Computed values

crystal & space group & case & observed & functional & result \\
\hline
Ta$_2$O$_5$ (tantalum oxide) & Cmmm & Hf substituting for Ta, 1 of 8 replaced & Ta2O5 (phase not stated): band gap = 4.0 eV (n-type) & PBEsol & computed largest gap near E$_F$ 2.282 eV; computed energy gap between occupied and unoccupied states 0.000 eV \\
MgZnO2 & R-3m & (11-20) surface, 4.6 Å film & - & PBE & electron affinity 4.09 eV \\
rutile-type WO$_2$ & - & - & - & PBEsol & electronic DOS in a window of about ±0.2 eV centered on the Fermi energy 0.260 states/eV per atom \\
MgCdZn$_3$S$_5$ (magnesium cadmium zinc sulfide) & R3m & - & - & PBEsol & E$_f$ -0.87 eV/atom \\